## AlReGe (I4mm, No. 107)
r²SCAN results
number of electrons in occupied 4p states per Ge atom: 2.7
centroid of the occupied Ge 4p PDOS (E_VBM = 0): -4.77 eV